Crystal & Symmetry & System & Theory & Remark & Result \\
\hline
Nb2Se5 & Fdd2 & - & r2SCAN & - & formation energy per atom -0.6 eV per atom \\
InAl$_2$ & C2/m & - & HSE06 & doubtful: it relaxed to a cell whose proportions differ from the given one's by over 8%; without LO-TO splitting & highest phonon wavenumber at q = 0 (without LO–TO splitting) 244 1/cm \\
Hf$_2$V$_2$C$_3$ & I4/mmm & - & AM05 & - & average DOS within approximately ±0.2 eV of the Fermi level 0.801 states/eV per atom \\
Na$_2$Li$_2$SrP$_2$ & R-3m & - & PBEsol & - & electron effective mass m* 0.39 mₑ \\
TaNb$_2$S$_2$Se$_4$ & P3m1 & - & PBEsol & - & average DOS within approximately ±0.2 eV of the Fermi level 0.605 states/eV per atom \\
K$_2$AgSbO$_4$ & I-4 & fixed K$_2$NaSbO$_4$ cell & PBEsol+D3 & - & calculated smallest valence-to-conduction band gap at the same k-point 0.686 eV \\
InGaAlBP4 & I-4 & - & GFN1-xTB (tight binding) & - & cell volume per atom 20 A^3/atom \\
Sn$_3$Ge$_2$SiN$_8$ & R3m & - & PBEsol & - & calculated band-gap energy 0.7 eV \\